Calculated properties

AM05 run on ordered ZnS0.75Se0.25 [P3m1], strained +3.6% in shear between [0001] and [1-100] finished: theoretical minimum direct band gap = 1.429 eV
GW (G0W0@PBE) run on cubic CsPbBr3 finished: theoretical minimum direct band gap = 2.369 eV